First-principles data

hexagonal S4Se4SnW3 (P-6m2, #187) by rVV10 → theoretical density 7.307 g/cm3, avg. NN distance r_NN 2.643 Å, cell parameter a 3.264 Å, length of lattice vector c 27.44 Å, average bond length from W to its 6 closest atoms 2.487 Å, average bond length from Sn to its 6 closest atoms 3.113 Å
HfZr, thin film exposing the (11-20) face, roughly 8 Å in thickness, outermost Hf sites occupied by Al by PBEsol → density of states N(E) averaged over approximately E_F ± 0.2 eV 1.288 states/eV per atom
tetragonal HfO4Ti (I41/amd, #141) by PBEsol → cell parameter a 6.754 Å, length of lattice vector c 6.337 Å, theoretical density 6.672 g/cm3, avg. NN distance r_NN 1.846 Å, minimum atomic pair distance r_min 1.796 Å [measured: HfO4Ti (Pbcn): density 7.21 g/cm³]
AsIn, thin film exposing the (10-10) face, roughly 8 Å in thickness, outermost As sites occupied by Sb by LDA → calculated energy band gap 0.20 eV
AlIn2Ga3As6 (Cm) by PBEsol → theoretical density 5.182 g/cm3, avg. NN distance r_NN 2.475 Å, cell parameter a 7.103 Å, cell parameter along the b axis 12.30 Å, length of lattice vector c 7.115 Å, ∠(a, c) of the conventional cell 109.4 degrees
tetragonal C2NbTa(110) surface (P4/mmm, #123), 8.9 Å thick film by PBE → density of states N(E) averaged over approximately E_F ± 0.2 eV 0.417 states/eV per atom
half-Heusler MnNiSb(110) surface, 10.4 Å thick film by PBE → magnetization M 1.33 μB/atom
Sb2Te3, 2D slab by LDA → valence band maximum below the vacuum level 5.10 eV